Simulation summary

Crystal & System & Functional & Remark & Result \\
\hline
CdS:Br (wurtzite, P6₃mc) with Br replacing 1.39% of the S atoms (2.8×10²⁰ cm⁻³) & without spin-orbit coupling, r2SCAN+rVV10 cell size and shape kept as before doping, periodically spaced neutral dopants & TASK on r2SCAN geometries & not checked against measurements & electron–dopant scattering potential (rms matrix element × cell volume) for states 0.31 Å⁻¹ apart and 0.46 eV from the band edge 180 eV Å³ \\
ZnO (P63mc) with V on 2.78% of the Zn sites (1.2×10²¹ cm⁻³) & periodic array of neutral dopants, at the undoped r2SCAN lattice, no spin-orbit coupling & r2SCAN & not checked against measurements & electron–dopant scattering potential (rms matrix element × cell volume) for states 0.60 Å⁻¹ apart and 1.05 eV from the band edge 24 eV Å³ \\
InGaZnO4:Mn (R3m, 11.1% substitution on the Zn site, [Mn] = 1.4×10²¹ cm⁻³) & crystal with separate Ga and Zn layers, neutral dopants in a periodic supercell, undoped r2SCAN lattice parameters, without SOC & r2SCAN & not checked against measurements & electron–dopant scattering potential (rms matrix element × cell volume) for states 0.73 Å⁻¹ apart and 1.51 eV from the band edge 14 eV Å³ \\
InGaZnO4:La (R3m, 11.1% substitution on the Zn site, [La] = 1.4×10²¹ cm⁻³) & crystal with separate Ga and Zn layers, neutral dopants in a periodic supercell, undoped r2SCAN lattice parameters, without SOC & r2SCAN & not checked against measurements & electron–dopant scattering potential (rms matrix element × cell volume) for states 0.73 Å⁻¹ apart and 1.51 eV from the band edge 12 eV Å³ \\
bulk InSb (F-43m) in which 3.12% of the indium sites are occupied by silicon (impurity density 4.5×10²⁰ cm⁻³) & without spin-orbit coupling, r2SCAN+rVV10 cell size and shape kept as before doping, periodically spaced neutral dopants & LAK on r2SCAN geometries & not checked against measurements & electron–dopant scattering potential (rms matrix element × cell volume) for states 0.83 Å⁻¹ apart and 0.74 eV from the band edge 250 eV Å³ \\
InN (P63mc) with Se on 6.25% of the N sites (2.0×10²¹ cm⁻³) & periodic array of neutral dopants, at the undoped r2SCAN lattice, no spin-orbit coupling & TASK on r2SCAN geometries & not checked against measurements & electron–dopant scattering potential (rms matrix element × cell volume) for states 0.55 Å⁻¹ apart and 1.44 eV from the band edge 52 eV Å³ \\
c-SrTiO3:Ta (Pm-3m) with Ta_Ti on 12.5% of Ti sites, 2.1×10²¹ cm⁻³ & periodic dopants in charge state q = 0, undoped lattice parameters from r2SCAN, w/o SOC & HSE06 on r2SCAN geometries & not checked against measurements; forms that distort the whole host were lower & electron–dopant scattering potential (rms matrix element × cell volume) for states 0.80 Å⁻¹ apart and 0.09 eV from the band edge 21 eV Å³ \\
BAs (F-43m) with 3.12% of the As atoms replaced by S (1.1×10²¹ cm⁻³) & periodic dopants in charge state q = 0, undoped lattice parameters from r2SCAN, w/o SOC & LAK on r2SCAN geometries & not checked against measurements & electron–dopant scattering potential (rms matrix element × cell volume) for states 0.66 Å⁻¹ apart and 0.01 eV from the band edge 22 eV Å³ \\
2H-MoSe2:O (P63/mmc, 6.25% Se-site substitution, [O] = 2.0×10²¹ cm⁻³) & bulk layered material, ordered neutral dopants, lattice constants fixed at pristine r2SCAN+rVV10 values, SOC neglected & LAK on r2SCAN+rVV10 geometries & not checked against measurements & electron–dopant scattering potential (rms matrix element × cell volume) for states 1.10 Å⁻¹ apart and 0.03 eV from the band edge 24 eV Å³ \\
bulk GaSb (F-43m) in which 3.12% of the antimony sites are occupied by tellurium (impurity density 5.5×10²⁰ cm⁻³) & without spin-orbit coupling, r2SCAN+rVV10 cell size and shape kept as before doping, periodically spaced neutral dopants & TASK on r2SCAN geometries & not checked against measurements & electron–dopant scattering potential (rms matrix element × cell volume) for states 0.89 Å⁻¹ apart and 0.14 eV from the band edge 63 eV Å³ \\
diamond (Fd-3m) with Sb on 0.781% of the C sites (1.4×10²¹ cm⁻³) & periodic array of neutral dopants, at the undoped r2SCAN lattice, no spin-orbit coupling & TASK on r2SCAN geometries & not checked against measurements & electron–dopant scattering potential (rms matrix element × cell volume) for states 0.88 Å⁻¹ apart and 0.00 eV from the band edge 47 eV Å³ \\
cubic SrTiO3 (Pm-3m) with Ce on 6.25% of the Ti sites (1.0×10²¹ cm⁻³) & periodic array of neutral dopants, at the undoped r2SCAN lattice, no spin-orbit coupling & LAK on r2SCAN geometries & not checked against measurements; forms that distort the whole host were lower & electron–dopant scattering potential (rms matrix element × cell volume) for states 0.80 Å⁻¹ apart and 0.09 eV from the band edge 120 eV Å³ \\
MgZnO2 (Pmc21) with Cl on 6.25% of the O sites (2.6×10²¹ cm⁻³) & ordered alloy, periodic array of neutral dopants, site beside 2 Mg and 2 Zn, at the undoped r2SCAN lattice, site symmetry m, no spin-orbit coupling & HSE06 on r2SCAN geometries & not checked against measurements; another form is close in energy, and other methods may prefer it & electron–dopant scattering potential (rms matrix element × cell volume) for states 0.96 Å⁻¹ apart and 1.88 eV from the band edge 30 eV Å³ \\
α-Ga2O3 (R-3c) with Nb on 3.12% of the Ga sites (1.3×10²¹ cm⁻³) & periodic array of neutral dopants, at the undoped r2SCAN lattice, no spin-orbit coupling & TASK on r2SCAN geometries & not checked against measurements & electron–dopant scattering potential (rms matrix element × cell volume) for states 0.70 Å⁻¹ apart and 1.31 eV from the band edge 45 eV Å³ \\
Ce-substituted Zn2SnO4 (P4122) (3.12% Zn-site substitution, [Ce] = 7.7×10²⁰ cm⁻³) & periodic supercell, dopant charge state q = 0, site next to 4 O, undoped r2SCAN cell parameters, SOC not included & TASK on r2SCAN geometries & not checked against measurements; the relaxation didn't fully converge & electron–dopant scattering potential (rms matrix element × cell volume) for states 0.63 Å⁻¹ apart and 1.11 eV from the band edge 48 eV Å³ \\
Al_Ga-doped α-Ga2O3 (R-3c) at 3.12% Ga-site occupancy (1.3×10^21 cm^-3) & periodic dopants in charge state q = 0, undoped lattice parameters from r2SCAN, w/o SOC & r2SCAN & not checked against measurements & electron–dopant scattering potential (rms matrix element × cell volume) for states 0.70 Å⁻¹ apart and 1.31 eV from the band edge 27 eV Å³ \\
hafnium-doped rutile GeO2 (P42/mnm), 4.17% Ge-site substitution, 1.5×10²¹ cm⁻³ & periodic dopants in charge state q = 0, undoped lattice parameters from r2SCAN, w/o SOC & r2SCAN & not checked against measurements & electron–dopant scattering potential (rms matrix element × cell volume) for states 0.73 Å⁻¹ apart and 1.54 eV from the band edge 30 eV Å³ \\
anatase-phase TiO2 (space group I41/amd) with 0.781% of the O atoms replaced by H (4.6×10²⁰ cm⁻³) & periodic dopants in charge state q = 0, undoped lattice parameters from r2SCAN, w/o SOC & TASK on r2SCAN geometries & not checked against measurements & electron–dopant scattering potential (rms matrix element × cell volume) for states 0.66 Å⁻¹ apart and 0.12 eV from the band edge 9 eV Å³ \\
rutile GeO2 (P42/mnm) with Si on 6.25% of the Ge sites (2.2×10²¹ cm⁻³) & periodic array of neutral dopants, at the undoped r2SCAN lattice, no spin-orbit coupling & LAK on r2SCAN geometries & not checked against measurements & electron–dopant scattering potential (rms matrix element × cell volume) for states 0.90 Å⁻¹ apart and 1.89 eV from the band edge 37 eV Å³ \\
BP (F-43m) with O on 1.56% of the P sites (6.7×10²⁰ cm⁻³) & periodic array of neutral dopants, at the undoped r2SCAN lattice, site symmetry 3m, no spin-orbit coupling & LAK on r2SCAN geometries & not checked against measurements & electron–dopant scattering potential (rms matrix element × cell volume) for states 0.69 Å⁻¹ apart and 0.04 eV from the band edge 100 eV Å³ \\
MgZnO2(Pmc21):Nb_Mg 12.5%, 2.6×10²¹ cm⁻³ & chemically ordered alloy, periodic neutral impurities, r2SCAN lattice of the undoped host, spin-orbit coupling neglected & r2SCAN & not checked against measurements & electron–dopant scattering potential (rms matrix element × cell volume) for states 0.96 Å⁻¹ apart and 1.88 eV from the band edge 21 eV Å³ \\
bulk InAs (F-43m) in which 3.12% of the indium sites are occupied by yttrium (impurity density 5.6×10²⁰ cm⁻³) & without spin-orbit coupling, r2SCAN+rVV10 cell size and shape kept as before doping, periodically spaced neutral dopants & HSE06 on r2SCAN geometries & not checked against measurements & electron–dopant scattering potential (rms matrix element × cell volume) for states 0.90 Å⁻¹ apart and 1.27 eV from the band edge 110 eV Å³ \\
3C-SiC (F-43m) with Se on 1.56% of the C sites (7.6×10²⁰ cm⁻³) & periodic array of neutral dopants, at the undoped r2SCAN lattice, no spin-orbit coupling & TASK on r2SCAN geometries & not checked against measurements & electron–dopant scattering potential (rms matrix element × cell volume) for states 1.44 Å⁻¹ apart and 0.00 eV from the band edge 210 eV Å³ \\